CsRbS4 (I-42d) by r2SCAN+rVV10 -> calculated band gap 2.1 eV
tetragonal Ga3Cu3Si5P8S4 (#82), carriers: holes by HSE06 -> hole mass in HSE06, in the lightest direction 0.54 mₑ, hole mass in HSE06, in the heaviest direction 1.16 mₑ, assured density-of-states mass of the holes in HSE06 1.35 mₑ, complexity factor of the holes in HSE06 2.9, assured complexity factor of the holes in HSE06 2.9, least vertical distance from the holes' band to the next, near its edge, in HSE06 0.02 eV